Computed values

Within r2SCAN+rVV10 shifted to the HSE06 gap, C12H13NO2 [P21] is found to have a refractive index for 589 nm light polarised at an angle of 36° to the a-axis of 1.64, a refractive index nb at 589 nm of 1.69 and a principal refractive index at 589 nm (axis inclined 36° to c) of 1.80.
C4H8Cl3MoO2 [P-1] was studied in r2SCAN+rVV10 shifted to the HSE06 gap, where its refractive index for 589 nm light polarised at an angle of 38° to the a-axis equals 1.81, its principal refractive index at 589 nm (axis inclined 39° to c) equals 1.85 and its refractive index at 589 nm in a direction 50° from the b axis equals 1.91.
InVSbO6 [C2/c] was studied in r2SCAN+U shifted to the HSE06 gap, where its principal refractive index at 589 nm (axis inclined 15° to c) equals 2.06, its refractive index for 589 nm light polarised at an angle of 16° to the a-axis equals 2.27 and its refractive index nb at 589 nm equals 2.30.
Within r2SCAN shifted to the HSE06 gap, ScTaCo2Bi2 [Pmn21] is found to have a refractive index na at 589 nm of 5.87, a refractive index nb at 589 nm of 6.12 and a real part of the refractive index for E ∥ c at 589 nm of 5.73.
BaFe2(PO4)2 [P3121] was studied in r2SCAN+U shifted to the HSE06 gap, where its refractive index perpendicular to the c axis at 589 nm equals 1.65 and its real part of the refractive index for E ∥ c at 589 nm equals 1.67.
Ba5Bi4 [Cmce] was studied in r2SCAN shifted to the HSE06 gap+SOC, where its refractive index na at 589 nm equals 3.38, its refractive index nb at 589 nm equals 3.33 and its real part of the refractive index for E ∥ c at 589 nm equals 3.12.
Within r2SCAN shifted to the HSE06 gap, NaAgCO3 [C2/c] is found to have a refractive index nb at 589 nm of 1.88, a principal refractive index at 589 nm (axis inclined 29° to c) of 1.91 and a refractive index for 589 nm light polarised at an angle of 42° to the a-axis of 1.94.
Within r2SCAN+rVV10 shifted to the HSE06 gap, C18H18O4 [P-1] is found to have a refractive index for 589 nm light polarised at an angle of 36° to the a-axis of 1.52, a principal refractive index at 589 nm (axis inclined 28° to c) of 1.83 and a refractive index at 589 nm in a direction 33° from the b axis of 2.18.